Mg6TeSe5 [P31m]
functional: r2SCAN+D3(BJ)
excess enthalpy over a mechanical mixture of P63mc MgTe and P63mc MgSe: 7.158 meV atom⁻¹